Calculated properties

r²SCAN with HSE06 band edges gives a N_i center in N3 Sr2 V1 in C2/c, monoclinic (remark: further charges may be stable) a ZPL of the conduction-band-to-defect transition (initial charge state +1) of 1.63 eV, a dFC (electron capture, initial charge state +1) of 0.55 eV, a mean phonon energy of the q → q − 1 electron-capture transition with q = +1 of 96 meV, a configuration-coordinate crossing-point barrier for electron capture by the +1 charge state of 0.53 eV, an emission peak energy for radiative electron capture in charge state +1 of 1.08 eV and a free-to-bound emission linewidth at 300 K (electron capture in charge state +1) of 0.55 eV. r2SCAN meta-GGA predicts that Ni2 Rh1 S4 (101) in Imma, orthorhombic (terminated by a half-occupied layer of Ni, with Ni and 3 S beneath) has a half the trace of the surface stress tensor (tensile positive) of -0.4 N/m.